Computed values

Q: What does rev-vdW-DF2 give for the band of the Si-O stretch of OH bonded to Si (2 modes per cell) at the reacting site before the step O-H* + HfCl4 → O-HfCl3* + HCl on α-quartz SiO2(0001) with 9.7 geminal silanols per nm² (1.4 nm² cell) (remark: such values missed their lab check in r2SCAN+rVV10)?
A: The harmonic wavenumber (intensity-weighted mean) is 912 cm-1.